{"compound": "HfNbZr4Ti2Si8", "space_group": "Pm", "method": "DFT (PBE)", "volume per atom [A^3/atom]": 16.7}